K4MgW3O12 (P-1), (001) surface plane, outermost layer half a layer of K, subsurface O, from the bulk band edges / HSE06 / ionization energy: 6.73 eV
rhombohedral LaAlO3 (R-3c), F_O-V_Al associate / PBE0 (remark: the host may rearrange around F_O–v_Al(+2); the host may rearrange around v_Al(+1)) / association energy for (F_O–V_Al)•• from F_O• + V_Al• (positive means attraction): 0.83 eV
zinc blende GaAs, Be_Ga-V_As associate / HSE06 (remark: the host may rearrange around Be_Ga–v_As(-2); v_As can rearrange into a lower defect) / association energy for n-type limit, EF = Ec (positive means attraction): -0.15 eV
WO(PO4) (Pna21) / r2SCAN+U / enthalpy of formation: -2.32 eV atom⁻¹
Te2SeO7 (Pmn21), Sb_Te / HSE06 / transition level ε(+/-) measured from the VBM: 1.83 eV / transition level ε(+/-) measured down from the CBM: 2.72 eV
LaPdGe2 (Cmcm), (131) surface plane, outermost layer Pd, subsurface Ge / r2SCAN / Δz of surface Pd (positive away from the slab center): -0.47 Å
BaZnGaF7 (P21/c), H_i / r2SCAN with HSE06 band edges / transition level ε(+/-) measured from the VBM: 5.55 eV / transition level ε(+/-) measured down from the CBM: 1.86 eV
ordered Cd0.75Zn0.25S (P-43m), S_Zn / r2SCAN with HSE06 band edges / zero-phonon line for electron capture in charge state +1: 1.48 eV / relaxation energy for electron capture in charge state +1: 0.55 eV / mean phonon energy Eph for capture of an electron by the +1 charge state: 23 meV / classical activation energy for non-radiative electron capture by a centre of charge +1: 0.40 eV / emission peak energy for radiative electron capture in charge state +1: 0.93 eV / full width at half maximum of the emission band at room temperature for electron capture at charge +1: 0.41 eV
Y6Bi2SbTe3 (C2/m), (100) surface plane, outermost layer Y2BiTe, subsurface Y2SbTe / r2SCAN+rVV10 / Δz of surface Y (positive away from the slab center): -0.20 Å / Δz of surface Bi (positive away from the slab center): 0.29 Å / Δz of surface Te (positive away from the slab center): 0.14 Å
ordered Ga0.75Al0.25Sb (P-43m), Ga_i / r2SCAN+rVV10 with HSE06 band edges (remark: further charges may be stable) / transition level ε(+/0) measured from the VBM: 1.05 eV / transition level ε(+/0) measured down from the CBM: 0.01 eV
Y2VO5 (C2/c), (110) surface plane, outermost layer O, subsurface VO / r2SCAN+U / Δz of surface O (positive away from the slab center): -0.30 Å
KCuS (Pnma), Cu vacancy, in the growth that favours it most / r2SCAN+rVV10 with HSE06 band edges / formation energy with the Fermi level at midgap: 0.94 eV